DFT results

* the aqueous cleavage of the Si-N bond of Si(OH)3-NHSiH3 (a cluster model of silicon nitride) by HF, 6 further explicit waters, etchant at 1 mol/L, associative path: PBE0-D3(BJ)/SMD//B3LYP-D4 (remark: this method missed its lab check; ωB97M-V's Si-N barriers are far below those from measured etch rates) Gibbs energy barrier at 25 °C (largest rise from the reactants or any minimum reached first) 52.8 kJ/mol, log10 of the Eyring rate per bond in s⁻¹ (25 °C, 1 mol/L of etchant) 3.5
* clean Co(0001), surface Co atom (bonded to 9 Co, and to N of the adsorbate; 0.2 Å above the adsorbate-free surface's top heavy atom) beside intact adsorbed N2, adsorbate coverage of 1.19 per nm²: r²SCAN+rVV10 shortest bond length Co-Co 2.49 Å, longest bond length Co-Co 2.54 Å, bond length Co-N (to the adsorbate) 1.84 Å
* the gas-phase protolysis RuCl2(CO)3 + N2H4 → Ru(NH2NH)Cl(CO)3 + HCl: transition-state theory with Eckart tunneling on ωB97M-V//ωB97X-D3(BJ) (remark: this method missed its lab check on rates; overstated, as the saddle lies below the reactants; the pair may be trapped as a complex) log10 of the rate constant in cm³ molecule⁻¹ s⁻¹ (100 °C, high-pressure limit) -10.7, log10 of the rate constant in cm³ molecule⁻¹ s⁻¹ (200 °C, high-pressure limit) -11.6, log10 of the rate constant in cm³ molecule⁻¹ s⁻¹ (300 °C, high-pressure limit) -12.1, log10 of the rate constant in cm³ molecule⁻¹ s⁻¹ (400 °C, high-pressure limit) -12.4
* the reaction H2O* + O* → 2 OH* on Ir(211) precovered with 9.1 O per nm², 1.09 nm² cell: rev-vdW-DF2 (remark: not checked against measurements; the layer rearranges into a higher form than its reference, and a lower one may exist; the layer has a lower arrangement that the search missed; the search may have missed a lower arrangement of the layer) reaction energy (each species adsorbed separately) 0.07 eV
* Q³ α-cristobalite SiO₂(101) surface (4.9 SiOH nm⁻²), band of the Hf-O stretch of OH bonded to Hf and Zn (one mode per cell) at the reacting site after the step Hf-O-H* + ZnEt2 → Hf-O-ZnEt* + C2H6 (earlier: HfCl4 binds at O-H and loses Cl as HCl, then H2O replaces the grafted group's Cl with OH, releasing HCl (three times)), supercell cross-section 1.6 nm²: rev-vdW-DF2 (remark: the product may have lower forms) mean length of the stretching bonds 1.988 Å
* tetragonal diplatinum silicide (Pt₂Si) [I4/mmm, no. 139], cleavage fracture on (110) planes: r2SCAN (remark: this method missed its lab check; leaves out plastic flow and lattice trapping) Griffith mode-I fracture toughness (lowest over the crack front's directions) 0.94 MPa m^0.5, Griffith mode-I fracture toughness (highest over the crack front's directions) 0.95 MPa m^0.5
* the reaction Si2H6* → SiH3SiH2* + H* on Co/Si-terminated CoSi(100) precovered with 3.2 Me-amd per nm², 1.56 nm² cell, Me-amd: N,N'-dimethylacetamidinate: harmonic transition-state theory on RPBE//rev-vdW-DF2 (remark: the layer has a lower arrangement that the search missed) log10 of the reaction probability per collision from the gas (300 °C, if the layer doesn't block it) -15.2
* tetragonal CaCu₉Cd₂ [P4/mbm, no. 127], relaxed using the r2SCAN functional: r²SCAN with spin–orbit coupling + Boltzmann transport with a constant relaxation time (remark: the same calculation in r2SCAN missed its lab check on Hall coefficients for a constant mean free path) ordinary weak-field Hall coefficient at 295 K (negative if electron-like) (field along a) -1.14 ×10⁻¹⁰ m³/C, ordinary weak-field Hall coefficient at 295 K (negative if electron-like) (field along c) -1.93 ×10⁻¹⁰ m³/C, ordinary weak-field Hall coefficient at 295 K (negative if electron-like) (averaged over directions) -1.40 ×10⁻¹⁰ m³/C
* the aqueous cleavage of the Si-N bond of SiF3-NHSiF3 (a cluster model of silicon nitride) by water (helped by H3PO4), 3 further explicit waters, etchant at 1 mol/L, associative path: ωB97M-V/SMD//B3LYP-D4 (remark: this method missed its lab check; ωB97M-V's Si-N barriers are far below those from measured etch rates) Gibbs energy barrier at 25 °C (largest rise from the reactants or any minimum reached first) 44.9 kJ/mol, log10 of the Eyring rate per bond in s⁻¹ (25 °C, 1 mol/L of etchant) 4.9
* rocksalt-structured GaN with 16.7% of its cation sites taken by Be and 16.7% by Ge, fully relaxed, single Ga₃₂Be₈Ge₈N₄₈ SQS: LDA (remark: not checked against measurements) lattice constant a 4.162 Å
* hydroxylated wurtzite ZnO(0001), with 5.6 bridging OH per nm², band of the Zn-O stretch of O bonded to Mo and Zn (2 modes per cell) at the reacting site after the step O-H* + MoO2Cl2 → O-MoO2Cl* + HCl, 1.1 nm² cell: rev-vdW-DF2 (remark: not checked against measurements; the slab has an unscreened polarization field; the product may have lower forms) infrared intensity (per cell, field normal to the surface) 14 km/mol
* hydroxylated m-HfO₂(1̄11) surface with terminal OH, bridging OH and H₂O coverages of 2.3, 2.3 and 2.3 nm⁻², surface Hf atom (bonded to 6 O, and to O of the adsorbate; 2.0 Å below the adsorbate-free surface's top heavy atom) beside intact adsorbed EtOH, adsorbate coverage of 0.76 per nm²: PBEsol ΔSCF on r²SCAN+rVV10 geometries (remark: its lab check passed, but had no case like this; less sure for a transition metal in a compound) core-level Hf 4f7/2 binding-energy shift (relative to the substrate's own line) 0.24 eV
* the gas-phase oxidative addition Mo(C6H6)(CO)2 + CH3OH → MoH(C6H6)(CH3O)(CO)2: ωB97X-D3(BJ) Hirshfeld charge on the Mo in the first reactant 0.32 e, O-H distance (reacting bond in the second reactant) 0.96 Å, O-H Mayer bond order (reacting bond in the second reactant) 0.98, Hirshfeld charge on the O in the second reactant -0.26 e
* wurtzite ZnO co-doped with Li (16.7% of cation sites) and Ga (16.7% of cation sites), cell and ions relaxed to zero stress, one Zn₃₂Li₈Ga₈O₄₈ SQS cell, single ferroelectric domain: r²SCAN+rVV10 (remark: not checked against measurements) piezoelectric constant e33 1.33 C/m², piezoelectric constant e31 -0.59 C/m², piezoelectric constant e15 -0.51 C/m², piezoelectric constant e31,f of a clamped film -1.25 C/m²
* MnP-type RhSi(011) slab with one Pd-for-Si substitution 1.4 Å from its Si-terminated surface, lattice parameters b < a < c, Pd moves off the lattice site on relaxation: r²SCAN+rVV10 on rescaled rev-vdW-DF2 geometries (remark: the same calculation in rev-vdW-DF2 missed its lab check on pure metals) substitution energy (Pd taken from solid Pd, Si returned to solid Si) 2.63 eV, segregation energy (from the like site 4.2 Å deep, negative if this site is favored) -0.59 eV
* C dangling bond (backed by three Si, a C adatom over a second-layer C) near the interface of SiO2 on the polar faces of 4H-SiC (model 2), 0.5 Å into the amorphous SiO2 from interface 1, the Si face, (0001), of 4H-SiC against SiO2, total charge 0, reaction: C• + H2 → C-H + H: r²SCAN+rVV10 (remark: one path at one site in one model; the released atom ends up bonded, not free; the same calculation in HSE06 missed its lab check) forward barrier 0.24 eV, reverse barrier 2.88 eV, reaction energy (final less initial state) -2.63 eV